Calculations on the etch step F2(g) → F (on a further Si and a further Si) + F (on the site's own Si), with the surface's Si-Si and Si-Ge parted (the first reaction of F2 near the Si-Ge back bond of (*Ge)2(*GeH)SiH; Ge in place of three of the site's Si neighbours) on Si(100)-(2×1), with one H on each dimer atom (1.18 nm² cell) with r²SCAN+rVV10 (remark: this method missed its lab check on barriers; another bond may react more easily; no saddle was found) yield a reaction barrier with respect to the path's starting point of 0.00 eV.